At the r²SCAN+rVV10 level, Hg2Ta2O7 pyrochlore shows a magnetic moment per atom of 0.00 μ_B/atom. According to r²SCAN+rVV10, L12 ThRh3 has a magnetic moment per atom of 0.00 μ_B/atom. At the r²SCAN+D4 level, AuSe (space group C2/m) shows a magnetic moment per atom of 0.00 μ_B/atom. According to r²SCAN+rVV10, PbYCuS3 (space group No. 62) has a magnetic moment per atom of 0.00 μ_B/atom. According to r2SCAN meta-GGA, SrThAl4 (space group P6/mmm) has a magnetic moment per atom of 0.00 μ_B/atom. According to r2SCAN meta-GGA, Pt2ZnSi (space group No. 194) has a magnetic moment per atom of 0.00 μ_B/atom. According to DFT (PBEsol), AcNi2Th2N5 (space group Immm) has a magnetic moment per atom of 0.00 μ_B/atom. According to r2SCAN meta-GGA, Tc3As7 (space group No. 229) has a magnetic moment per atom of 0.00 μ_B/atom. According to r2SCAN meta-GGA, Rb3Cd2Br2F5 (space group No. 139) has a magnetic moment per atom of 0.00 μ_B/atom. According to r2SCAN meta-GGA, CaYTi4Si2 (space group Amm2) has a magnetic moment per atom of 0.00 μ_B/atom. At the r²SCAN+rVV10 level, TaV (space group Cmmm) shows a magnetic moment per atom of 0.00 μ_B/atom. According to r²SCAN+rVV10, Nb2O4BrCl (space group No. 2) has a magnetic moment per atom of 0.00 μ_B/atom. According to r2SCAN meta-GGA, MgRh2Sn (space group No. 225) has a magnetic moment per atom of 0.00 μ_B/atom. According to r2SCAN meta-GGA, PrPt5 (space group P6/mmm) (remark: 4f moments left out) has a magnetic moment per atom of 0.00 μ_B/atom. According to r²SCAN+rVV10, Ba3NiRh (space group No. 187) has a magnetic moment per atom of 0.19 μ_B/atom. At the r2SCAN meta-GGA level, cadmium pyroarsenate (Cd2As2O7) (space group No. 227) shows a magnetic moment per atom of 0.00 μ_B/atom. According to HSE06+D3, AgCuAl2Te4 (space group No. 115) has a magnetic moment per atom of 0.00 μ_B/atom. According to r2SCAN meta-GGA, ThAu3 (space group No. 59) has a magnetic moment per atom of 0.00 μ_B/atom. Experimentally, Mn3AlC (Pm-3m) has a saturation moment per atom of 0.756 μB. According to r2SCAN meta-GGA, Mn3AlC (space group No. 221) has a magnetic moment per atom of 0.00 μ_B/atom. At the r2SCAN meta-GGA level, NaScHfO4 (space group Pmc21) shows a magnetic moment per atom of 0.00 μ_B/atom. According to r2SCAN meta-GGA, M'-type thulium tantalate (remark: 4f moments left out) has a magnetic moment per atom of 0.00 μ_B/atom. According to r2SCAN meta-GGA, SrS3 (space group P-421m) has a magnetic moment per atom of 0.00 μ_B/atom. At the r²SCAN+rVV10 level, BaSnPoO6 (space group No. 149) shows a magnetic moment per atom of 0.00 μ_B/atom. According to r2SCAN meta-GGA, Np2N2Se (space group P-3m1) has a magnetic moment per atom of 0.00 μ_B/atom.